gaseous RuF(NH2), name: amidofluororuthenium / G0W0@ωB97X-D3(BJ)//ωB97X-D3(BJ) (remark: not checked against measurements) / E_B of occupied level 13 (numbered from the HOMO, degenerate levels grouped) 14.8 eV / E_B of occupied level 14 (numbered from the HOMO, degenerate levels grouped) 15.7 eV / E_B of occupied level 15 (numbered from the HOMO, degenerate levels grouped) 16.4 eV / E_B of occupied level 16 (numbered from the HOMO, degenerate levels grouped) 16.8 eV / E_B of occupied level 17 (numbered from the HOMO, degenerate levels grouped) 25.9 eV / E_B of occupied level 18 (numbered from the HOMO, degenerate levels grouped) 26.4 eV
step Si3H8* → SiH3SiH2SiH2* + H* on Si-precovered CsCl-type RuSi(110) (Ru/Si termination, 14.4 Si nm⁻²), in-plane cell area 0.97 nm² / rev-vdW-DF2 (remark: this method missed its lab check on clean surfaces' barriers; the surface itself rearranges) / reverse reaction barrier with respect to separately adsorbed products 1.15 eV
rhombohedral yttrium oxyfluoride (R-3m, No. 166), Re incorporated on the Y sublattice / r2SCAN meta-GGA (remark: the spin is unsure) / number of unpaired electrons per defect of charge -4 0.0 / m_loc(Re), q = +3, PAW-sphere projection 0.78 μ_B / m_loc(Re), q = +2, PAW-sphere projection 1.62 μ_B / m_loc(Re), q = -1, PAW-sphere projection 2.51 μ_B / m_loc(Re), q = -2, PAW-sphere projection 1.66 μ_B / m_loc(Re), q = -3, PAW-sphere projection 0.86 μ_B
Hf-substituted 2H-MoSe2 (P63/mmc, 4.17% of Mo replaced, N_Hf = 6.7×10²⁰ cm⁻³), layered bulk crystal, periodic neutral dopants, pristine r2SCAN+rVV10 cell, no SOC / r2SCAN on r2SCAN+rVV10 geometries (remark: not checked against measurements) / rigid-band Fermi energy measured downward from the valence band edge of the dopant-free host at matched hole density 0.402 eV / g(E_F) of the undoped host in the rigid-band model at equal hole concentration 8.7e+21 per eV per cm³
the reaction CH3NH* → CH3* + NH* on Mo/Si-terminated tetragonal MoSi2(110) / optB88-vdW//rev-vdW-DF2 (remark: not checked against measurements) / reaction energy relative to isolated adsorbed species, without coadsorbate interactions -0.53 eV
the aqueous cleavage of the Si-O bond of Si(OH)2F-OSi(OH)3 (a cluster model of SiO2) by water, 2 further explicit waters, in pure water, associative path / PBE0-D3(BJ)/SMD//B3LYP-D4 (remark: this method missed its lab check) / ΔG of the product complex vs. separated reactants (25 °C) 12.8 kJ/mol
entrance-channel complex of the gas-phase Ti(OH)3Br + H2O → Ti(OH)4 + HBr protolysis, calculated as a singlet / r2SCAN-D4//ωB97X-D3(BJ) (remark: not checked against measurements) / enthalpy at 298 K with respect to the infinitely separated reactants -40.4 kJ/mol
amorphous InGaZnO4, O atom (neighbours Ga at 1.90 Å (which has 5 O), Ga at 1.94 Å (5 O), Ga at 2.07 Å (5 O), In at 2.17 Å (5 O); 2.34 Å from the defect) at an O vacancy with one H 2.9 Å away (charge 0; as H on metal; the missing O was bonded to 3 In and 1 Ga; the metals nearest to the vacant site are In at 1.8 Å, In at 2.2 Å, Ga at 2.2 Å, In at 3.4 Å and In at 3.6 Å) / LAK on r2SCAN geometries (remark: not checked against measurements; a learned potential made the glass; it may ionize in a larger cell; this form is never the stable one in HSE06) / ¹⁷O isotropic hyperfine coupling constant -66.7 MHz / ¹⁷O hyperfine principal value (smallest in magnitude) -57.7 MHz / principal ¹⁷O hyperfine coupling constant of intermediate magnitude -57.9 MHz / largest-magnitude ¹⁷O A-tensor principal component -84.6 MHz
all-amorphous SiO2-on-InGaZnO4 stack, interstitial O (charge -2; 1.6 Å into the amorphous SiO2 from the interface; nearest its centre are O at 0.0 Å, Si at 1.6 Å and Si at 1.7 Å) in a stack / PBEsol on HSE06 geometries (remark: atoms' shifts narrowly missed their lab check; one small model of the interface; includes a wider rearrangement of the stack; atoms move off their sites) / defect-induced O 1s BE shift without final-state effects (one atom 2.7 Å from the defect center, 2nd highest signed value of the 3 site types there) -0.78 eV / defect-induced ΔE_B(O 1s) (initial state, one atom 2.7 Å from the defect center, highest of 3 distinct values there) -0.38 eV / defect-induced O 1s BE shift in the initial-state approximation (one atom, 2.8 Å from the defect center) -0.75 eV / defect-induced O 1s BE shift in the initial-state approximation (one atom, 2.9 Å from the defect center) -0.57 eV / defect-induced Si 2p BE shift in the initial-state approximation (one atom, 3.3 Å from the defect center) -0.54 eV / initial-state O 1s BE shift due to the defect for the atom with the 3rd highest of 3 distinct values 3.4 Å from its center -2.29 eV
HZO (HfZrO4) (Pc, No. 7), complex of Al incorporated on the Zr sublattice and H at an interstitial site, polar orthorhombic phase, Hf and Zr in alternate (001) planes, charge -1, spin 1/2, about C1 symmetry, nucleus: Hf with 7 O at 2.06 to 2.24 Å, 3.45 Å from the atom with the most spin / DD-PBE0 on HSE06 geometries (remark: this charge is never the stable one) / N↑ − N↓ in the atom's Voronoi cell 0.015 electrons
CH3C(CH2)(CH3)NH2* → CH3C(CH2)2NH2* + H* on Pt(111) / optB88-vdW//rev-vdW-DF2 (remark: not checked against measurements) / reaction energy relative to isolated adsorbed species, without coadsorbate interactions -0.19 eV
a-HfAl2O5, reaction Hf-O + H2 → Hf-H + H-O of one molecule with one Hf-O bond, reaction at one typical 2 Å bond, where the attacked Hf has 7 O ligands and the departing O binds 1 Al and 2 Hf at 103° and 121° to that bond / r2SCAN+rVV10 (remark: a learned potential made the glass; the attacked bond doesn't fully break) / calculated band gap E_g at Γ for the transition structure 3.88 eV / calculated Γ-point band gap of the product supercell 3.71 eV
wurtzite zinc(II) oxide, Rh incorporated on the Zn sublattice, charge +1, spin 1, about C3v symmetry, nucleus: Zn with 4 O at 1.94 to 2.01 Å, 2.99 Å from the atom with the most spin, mean of 3 alike / HSE06 hybrid DFT (remark: the isotropic part lacks core polarization) / ⁶⁷Zn HFC tensor eigenvalue of least magnitude -1.55 MHz / middle ⁶⁷Zn A-tensor principal value (ordered by magnitude) -1.90 MHz / ⁶⁷Zn HFC tensor eigenvalue of greatest magnitude -1.94 MHz
Rh (Fm-3m), Cu-O pair (Cu on Rh's site and interstitial O), 108-site supercell, 4.20 Å apart, sharing 1 host neighbour, O beside 4 Rh / PBEsol on rescaled r2SCAN geometries (remark: not checked against measurements) / pair binding energy (positive when binding is favorable) 0.054 eV
otherwise H-terminated Si(001)-2×1, band of the O-H stretch of OH bonded to Ge (one mode per cell) at the reacting site after the step H2O(g) → OH* + H* (at the two atoms of one dimer (bare Ge and bare Ge)), in-plane cell area of 2.4 nm² / r2SCAN+rVV10 (remark: not checked against measurements; the product may have lower forms) / IR intensity per cell with the field normal to the surface 16 km/mol
Ce-doped monoclinic HfO2 (P21/c) with 12.5% of cation sites substituted, coherent with the (111) plane of the polar phase at 0% biaxial strain, in its own most stable orientation, one SQS supercell (Hf28Ce4O64) / DFT (PBEsol) (remark: not checked against measurements; the monoclinic phase is strongly distorted) / total energy difference with respect to the Pca2_1 ferroelectric film 36.1 meV per formula unit